Computed values

amorphous phase of Al₃O₃N, reaction Al-O + HBr → Al-Br + H-O of one molecule with one Al-O bond, at one 1.84 Å bond picked as typical, with the attacked Al bonded to 4 O and 1 N, and the leaving O to 3 Al at angles of 95° and 122° to the bond
functional: r2SCAN on r2SCAN+rVV10 geometries
remark: barely checked against measurements; a learned potential made the glass; other bonds change too; probably about 0.2 eV too low, to judge by coupled cluster on molecules; the search is unsure in glasses with a metal; the attacked bond doesn't fully break
reaction barrier measured from the free molecule and the empty glass: 4.73 eV
activation energy relative to the molecule's lowest-energy state next to the bond: 0.45 eV

α-cristobalite SiO₂(101) with 4.9 single Si-OH groups per nm², reaction O-W(NtBu)2(NMe2)* + OH → O-W(NtBu)2(OH)* + NMe2 (ligand's substitution by a radical; following O-H* + W(NtBu)2(NMe2)2 → O-W(NtBu)2(NMe2)* + HNMe2; the grafted W is bonded to one O of the surface), 1.63 nm² cell
functional: r2SCAN+rVV10
remark: not checked against measurements; depends on whether the radical takes a hydrogen bond
transition-state energy relative to the separated reactants: -1.48 eV
Ea,rev (from adsorbed products): 0.27 eV